Simulation summary

We ran LAK on r²SCAN geometries on an In atom (neighbours O at 2.06, 2.10 and 2.16 Å; nearest metal In at 3.28 Å; 2.38 Å from the defect) with the most spin in its sphere at an O vacancy (charge +1; the missing O was bonded to 3 In and 1 Ga; nearest metals Ga at 2.2 Å, In at 2.3 Å, In at 2.4 Å, In at 2.8 Å and In at 3.0 Å) in amorphous InGaZnO4 of low density (5.53 g/cm³) (remark: not checked against measurements; a learned potential made the glass; the isotropic part lacks core polarization; this form is never the stable one in HSE06) and found that its ¹¹⁵In Fermi contact hyperfine coupling is 5432 MHz, its ¹¹⁵In hyperfine interaction along the principal axis of weakest coupling is 5324 MHz, its principal value of A(¹¹⁵In) with the second-largest magnitude is 5329 MHz and its principal hyperfine parameter A<sub>ii</sub> of ¹¹⁵In (largest in magnitude) is 5643 MHz.

When CH<sub>3</sub>/Mo(110) is calculated with RPBE//rev-vdW-DF2 (remark: the same calculation in rev-vdW-DF2 missed its lab check), the adsorption energy (negative values indicate binding) is -2.04 eV and the reaction energy of formation from gaseous CH<sub>4</sub> and gaseous H<sub>2</sub> is 0.33 eV.

When 1,2,4-triazole adsorbed on amorphous SiO2 with 4.1 F per nm² (intact molecule, surface coverage 0.69 nm^-2) is calculated with HSE06-D3//r²SCAN+rVV10 (remark: not checked against measurements; one small patch, and a learned potential made the glass; the surface is metastable, as it has a lower form), the E<sub>ads</sub> (negative for stable adsorption) is -0.62 eV.

When a Zn vacancy neighboring a Cu atom occupying a Zn lattice site (V<sub>Zn</sub>–Cu<sub>Zn</sub>) in ZnO (charge -2, spin 1/2, about Cs symmetry, nucleus: Zn with 4 O at 1.88 to 2.01 Å, 3.16 Å from the atom with the most spin, mean of 2 alike) is calculated with r²SCAN on HSE06 geometries, the ⁶⁷Zn electric quadrupole coupling e²qQ/h is -15.7 MHz and the N↑ − N↓ in the atom's Voronoi cell is 0.004 electrons.

We ran transition-state theory on rev-vdW-DF2//r²SCAN+rVV10 on the etch step H2O2(g) → OH (on its neighbour Si) + OH (on the site's own Si), with the surface's Si-Si (the named bond) parted, which frees SiF3(OH) (the first reaction of H2O2 near the Si-Si back bond of (*Si)SiF3; once the site has reacted with 2 HF) on Si(111) with one H on each top Si atom (1.15 nm² surface cell) (remark: r2SCAN+rVV10 missed its lab check on barriers; another bond may react more easily) and found that its log10 of the rate in s⁻¹ at which a free site reacts over the barrier with the gas at 1 Torr, 25 °C is -4.5, its log10 of the rate in s⁻¹ at which a free site reacts over the barrier with the gas at 1 Torr, 250 °C is -1.8, its log10 of the rate in s⁻¹ at which a free site reacts over the barrier with the gas at 1 Torr, 600 °C is -0.1, its log10 of the first-order rate constant in s⁻¹ for reaction of the adsorbed reactant at 25 °C is 2.4 and its log10 of the first-order rate constant in s⁻¹ for reaction of the adsorbed reactant at 250 °C is 6.5.

We ran HSE06 ΔSCF on r²SCAN+rVV10 geometries on a Hf atom (in Cl3Hf; bonded to 3 Cl, and to 3 O of the surface) of the adsorbed product of the step O-H* + HfCl4 → O-HfCl3* + HCl on hydroxylated (001) face of monoclinic-phase HfO<sub>2</sub> bearing 7.6 bridging OH groups per square nanometer (surface concentration Γ = 0.95 nm⁻²) (remark: not checked against measurements; the product may have lower forms; less sure for a transition metal in a compound) and found that its Hf 4f7/2 chemical shift referenced to the hafnium atom bonded to 4 Cl in the free HfCl<sub>4</sub> molecule is -2.32 eV.

We ran harmonic transition-state theory on r²SCAN+rVV10//rev-vdW-DF2 on decomposition of adsorbed Ru(CH3)F4 to adsorbed RuF4 and adsorbed CH3 on the Ru(0001) surface (remark: the same calculation in rev-vdW-DF2 missed its lab check on barriers; further bonds break past the saddle) and found that its log10 k<sub>f</sub>(200 °C) in s⁻¹ is 10.6, its log10 k<sub>f</sub>(300 °C) in s⁻¹ is 10.9, its log10 k<sub>f</sub>(400 °C) in s⁻¹ is 11.2 and its 300 °C reverse rate constant per site at unit coverages, log10(k/s⁻¹) is 5.8.

When the reaction Si-Si + HF → Si-F + H-Si of one molecule with one Si-Si bond in SiOₓ (amorphous, x = 1.5, cell formula Si<sub>44</sub>O<sub>66</sub>) (one typical site, d(Si–Si) = 2.33 Å, attacked Si bound to 1 O + 3 Si, leaving Si to 3 O + 1 Si, ∠(attacked–leaving–neighbor) = 105°, 110°, 115°) is calculated with rev-vdW-DF2 on r²SCAN+rVV10 geometries (remark: not checked against measurements; the glass is a bond-switching model), the energy of the unreacted molecule adjacent to the bond vs. the isolated molecule and guest-free glass is 0.08 eV.